Simulation summary

Task: estimate the r2SCAN result for Cu substituting for Ni at the coincidence interface of Si-terminated NiSi2(111) with Ti-terminated TiN(111) (one solute atom per 0.88 nm², matched at 7:12 surface cells, rotated by 10.9°, TiN strained by -2.8% and -2.8%) (remark: not checked against measurements; an idealized interface, with no sites tried inside the TiN; the conductor would break within itself first).
Answer: free-surface segregation energy from a substitutional site in bulk NiSi2 (negative if bound) (solute on the TiN fracture surface) 0.71 eV

Q: What does r2SCAN give for Cl incorporated on the Si sublattice where Si-terminated NiSi₂(111) meets Ta-terminated WC-type TaN(0001) in a coincidence lattice (one solute atom per 0.88 nm², matched at 7:12 surface cells, rotated by 10.9°, TaN strained by -1% and -1%) (remark: not checked against measurements; an idealized interface, with no sites tried inside the TaN; the host has moments that may be an artifact; the conductor would break within itself first)?
A: The free-surface segregation energy from a substitutional site in bulk NiSi2 (negative if bound) (solute on the TaN fracture surface) is -5.51 eV.